Simulation summary

- germanium, substitutional vanadium atom, charge -1, 2 unpaired electrons: r²SCAN distance from V to Ge (the 4 nearest Ge) 2.46 Å, stretching force constant between V and Ge (the 4 nearest Ge) 7.8 eV/Å²